Simulation summary

DD-r²SCAN predicts that Si on La's site in hexagonal La2O3 (space group P-3m1) (net spin 0 μB at charge +1 and 1 μB at charge 0) (remark: one charge is never the lowest (negative U); depends on the cell's size) has a mass-weighted displacement ΔQ between the charge states (+1/0) of 3.19 amu^½ Å and a largest displacement of an atom between the charge states (+1/0) of 0.17 Å.
rev-vdW-DF2 predicts that P substituted for Si at the coincidence interface of bilayer graphene on Pnma NiSi(010) (one solute atom per 1.13 nm², matched at 4:21 surface cells, rotated by 12.6°, graphene strained by 2.4% and 1%) (remark: not checked against measurements; an idealized interface, with no sites tried inside the graphene) has a segregation energy from a substitutional site in bulk NiSi (negative if bound) (most stable site) of -0.65 eV.
optB88-vdW//rev-vdW-DF2 predicts that the reaction of adsorbed MoCl5 with adsorbed Zn to give adsorbed MoCl4 and adsorbed ZnCl on Mo(110) pre-covered with 14.3 Zn atoms per nm² (1.12 nm² cell) (remark: the same calculation in rev-vdW-DF2 missed its lab check on clean surfaces' barriers; close to its periodic image, so may depend on the cell's size; the path may rise further; only an estimate, as no saddle converged) has an activation barrier from the separately adsorbed reactants of 0.19 eV.
HSE06-D3(BJ)//r²SCAN+rVV10 with a CCSD(T) cluster correction gives the etch step (*N)SiF3 + HF(g) + HF(g) → *NH + HF(g) + SiF4(g) (HF breaking the last Si-N back bond, with a second HF as the proton's relay; once the site has reacted with 2 HF) on β-Si3N4(0001) slab covered with 6.0 F/nm² and 6.0 NH/nm² (1.50 nm² cell) (remark: not checked against measurements) a co-adsorption energy of both molecules before reaction (negative if bound) of -0.72 eV, a reaction energy (from the separated reactants to the separated products) of -0.80 eV, a reaction energy (from the separated reactants to the adsorbed products, before desorption) of -1.36 eV and a desorption energy of both gaseous products of 0.56 eV.
DFT-PBEsol predicts that the band of the O-H stretch of weakly hydrogen-bonded OH bonded to Si (the higher in wavenumber of 2 such; 2 modes per cell) at the reacting site before the step Ru(chd)(CO)3 → Ru(chd)(CO)2* + CO (chd = 1,3-cyclohexadiene) on α-cristobalite SiO2(101) with a single-silanol density of 4.9 nm⁻² (1.6 nm² cell) (remark: such values missed their lab check in r2SCAN+rVV10) has a harmonic wavenumber (intensity-weighted mean) of 3586 cm-1.
DFT (r2SCAN) gives an O atom (bonded to 3 In and 1 Ga; 3.24 Å from the defect) at an O vacancy (charge +2; the missing O was bonded to 2 In and 1 Ga; nearest metals Ga at 2.0 Å, In at 2.3 Å, In at 2.5 Å, Ga at 2.7 Å and In at 3.0 Å) in amorphous In-Ga-O with In:Ga = 2:1 (remark: not checked against measurements; a learned potential made the glass; without the cell's charged background, about 0.2 eV higher per unit of positive charge; with the core hole its sign may differ) an initial-state O 1s binding-energy shift (relative to its element's mean in the defect-free film) of 0.14 eV and an initial-state O 1s binding-energy shift (relative to the same atom without the defect) of 0.15 eV.
r²SCAN on r²SCAN+rVV10 geometries predicts that a surface O atom (bonded to H and Hf, and to Ir of the adsorbate; 0.1 Å above the adsorbate-free surface's top heavy atom) beside the adsorbed product of the step O-H* + Ir(acac)3 → O-Ir(acac)2* + Hacac on hydroxylated monoclinic HfO2(-111) surface (2.3 terminal OH/nm², 2.3 bridging OH/nm²) (coverage 0.76 per nm²) (remark: the product may have lower forms) has a Bader charge of O (ground state) of -1.24 e and a Bader charge of O (with the core hole, counting its charge) of -0.82 e.
optB86b-vdW on r²SCAN geometries gives Pt migration by the vacancy mechanism in Nb4N3 (space group I4/mmm) (on Nb's site, paired with a vacancy of Nb) (remark: not checked against measurements; activation energies built on it missed their lab check) a migration barrier (within the (001) plane) of 3.52 eV, a upper bound on the migration barrier (in all three dimensions) of 4.05 eV and a top of the highest hop in which the guest moves (above the lowest guest-vacancy pair) of 1.73 eV.
r²SCAN on HSE06 geometries predicts that a Nb substitutional on Si in 4H-SiC (space group P6_3mc, hexagonal) (4H polytype, charge -1, spin 1, on the quasi-cubic site of Si, about C3v symmetry, nucleus: C with 3 Si at 1.83 to 1.84 Å and 1 Nb at 2.08 Å, 2.08 Å from the atom with the most spin, mean of 3 alike) has a net spin on the atom (in its Voronoi cell) of 0.054 electrons.
DFT-PBEsol gives the band of the Al-O stretch of OH bonded to two Al (one mode per cell) at the reacting site after the step O-H* + SiCl4 → O-SiCl3* + HCl on hydroxylated α-Al2O3(0001) surface with 15.3 bridging OH groups per nm² (1.4 nm² cell) (remark: not checked against measurements; the product may have lower forms; less sure, as it couples to atoms that were held; rough, from few k-points) an infrared intensity (per cell, summed over both in-plane directions) of 100 km/mol.
r²SCAN on HSE06 geometries predicts that an O–S defect pair (O_As–S_As) in GaAs (charge +1, spin 1/2, about Cs symmetry, nucleus: O with 3 Ga at 2.01 Å, part of the defect, 3.01 Å from the atom with the most spin) (remark: this charge is never the stable one) has a quadrupole coupling eQVzz/h of ¹⁷O of 6.74 MHz and a net spin on the atom (in its Voronoi cell) of 0.079 electrons.
PBEsol ΔSCF on r²SCAN+rVV10 geometries predicts that a Br atom (bonded to Si, and to Ir of the surface; one of 3 alike) of intact adsorbed SiBr4 on 0.25 ML O(fcc)/Ir(111)-(2×2) (coverage 0.98 per nm²) (remark: its lab check passed, but had no case like this; at best metastable, as a reacted form is lower) has a core-level Br 3d5/2 binding energy (from the Fermi level, calibrated to one measured line) of 68.74 eV.
LAK on r²SCAN geometries gives an O atom (bonded to 3 Ga; 3.10 Å from the defect) at an O vacancy (charge +2; the missing O was bonded to 3 Ga; nearest metals Ga at 2.2 Å, Ga at 2.5 Å, Ga at 2.5 Å, Ga at 3.0 Å and Ga at 3.6 Å) in amorphous Ga2O3 (remark: such values missed their lab check; a learned potential made the glass) a quadrupole coupling C_Q of ¹⁷O of 4.20 MHz.
ωB97M-V/SMD//B3LYP-D4 with 12 explicit outer waters gives [Cu(C8H4O4)(H2O)4] (solvent: water) (square pyramidal, doublet, ligand bound by 1 carboxyl O; ligand, in any protonation state: phthalate) a total intrinsic atomic orbital charge on the outer waters of 0.05 e.
DD-PBE0 on HSE06 geometries predicts that a W–vacancy defect pair (W_Hf–V_O) in HfZrO4 (space group Pc, monoclinic) (polar orthorhombic phase, Hf and Zr in alternate (001) planes, charge -1, spin 1/2, on the O site with 1 Hf and 2 Zr at a mean 2.11 Å, about C1 symmetry, nucleus: Hf with 7 O at 2.04 to 2.25 Å, 3.43 Å from the atom with the most spin) (remark: this charge is never the stable one; the ground state is unsure) has a net spin on the atom (in its Voronoi cell) of 0.003 electrons.
r²SCAN molecular dynamics gives one impact of a neutral 5 eV Cl atom on Si(100)-(2×1) surface with all dimers doubly occupied by Br (one per dimer atom) (incident along the normal, aimed at a point 0.1 Å from the highest Si atom, on a line that passes 0.77 Å from Br 2.1 Å above the top and 0.10 Å from Si at the top, slab at 0 K, at the moment of the greatest force on the projectile) (remark: one trajectory, not a mean) a force on the projectile of 12.9 eV/Å, a distance from the projectile to the nearest Br atom of 1.85 Å, a depth of the projectile (below the host's highest atom, negative above it) of -3.66 Å and a kinetic energy of the projectile of 1.42 eV.
r²SCAN+rVV10 predicts that the reaction ZnEt* → Zn* + Et* (further dissociation; following ZnEt2 → ZnEt* + Et*; the grafted Zn is bonded to one Ge of the surface) on bare Ge(100) surface with buckled (asymmetric) dimers ordered p(2×2) (1.28 nm² cell) (remark: not checked against measurements) has a reaction energy of -0.46 eV.
r²SCAN+rVV10 gives Y-doped wurtzite Al0.67Sc0.33N with Y on 16.7% of cation sites ((0001) film at +1% biaxial strain, one quasi-random Al24Sc16Y8N48 cell, uniform polarization reversal through the layered hexagonal structure) a spontaneous polarization (half the charge switched along c) of 81.4 μC/cm², a mean travel of the anions relative to the cations of 0.823 Å and an effective charge of an anion over its travel of -3.12 e.
optB88-vdW//rev-vdW-DF2 predicts that H adatom on Ru(0001) with 1.9 Me-amd per nm² preadsorbed (1.59 nm² cell, Me-amd: N,N'-dimethylacetamidinate) (remark: the same calculation in rev-vdW-DF2 missed its lab check on clean surfaces; the clean surface's cell may differ in width) has a change in adsorption energy from the clean surface (positive if weaker) of -0.02 eV.
DD-RSH-CAM gives a Na substitutional on Be in wurtzite BeO (remark: a lower state may be missing; this method missed its lab check on levels) a zero phonon line (electron capture at charge 0) of 9.06 eV, a relaxation energy (electron capture at charge 0) of 1.63 eV, a mean phonon energy (electron capture at charge 0) of 106 meV, a lower bound on the Huang Rhys factor (electron capture at charge 0) of 15.3, a classical barrier to nonradiative capture (electron capture at charge 0) of 8.45 eV and an emission peak if radiative (electron capture at charge 0) of 7.43 eV.
LAK on r²SCAN geometries predicts that an O atom (bonded to 3 Ga; 2.48 Å from the defect) at an O vacancy holding two H (charge 0; as two H on metals; the missing O was bonded to 1 In and 2 Ga; nearest metals In at 1.9 Å, Ga at 2.0 Å, Ga at 2.5 Å, Ga at 3.2 Å and Ga at 3.6 Å) in amorphous In-Ga-Zn oxide (In:Ga:Zn = 2:3:1) (remark: such values missed their lab check; a learned potential made the glass; includes a lasting rearrangement of the glass) has a quadrupole coupling C_Q of ¹⁷O of 3.17 MHz.
rev-vdW-DF2 with spin-orbit coupling gives a bilayer of GaSe-type Ga2SSe (S-Ga-Ga-Se from the bottom) in AbbA BccB stacking (sites lettered from the bottom, anions in capitals) (remark: not checked against measurements) a valence band maximum relative to the vacuum above (at 0.17 of the way from Γ to K) of -5.623 eV, a share of the valence band maximum on layer 1 from the bottom of 65 %, a share of the valence band maximum on layer 2 from the bottom of 35 %, a conduction band minimum relative to the vacuum above (at Γ) of -4.056 eV, a share of the conduction band minimum on layer 1 from the bottom of 24 % and a share of the conduction band minimum on layer 2 from the bottom of 76 %.
DD-r²SCAN gives a vanadium substitutional on Hf in hafnon (HfSiO4) (net spin 0 μB at charge +1 and 1 μB at charge 0) (remark: such values missed their lab check) a vertical emission energy if radiative (electron capture at charge +1) of 6.25 eV, a vertical photoionization energy (electron release from charge 0) of 8.05 eV, a vertical emission energy if radiative (hole capture at charge 0) of 0.54 eV and a vertical photoionization energy (hole release from charge +1) of 2.33 eV.
CCSD(T)//ωB97X-D3(BJ) predicts that the gas-phase dissociation RhH(chd) → Rh(chd) + H (chd: 1,3-cyclohexadiene) (remark: not checked against measurements; some of this molecule's thresholds have a large triples correction) has a bond dissociation energy at 0 K of 3.10 eV.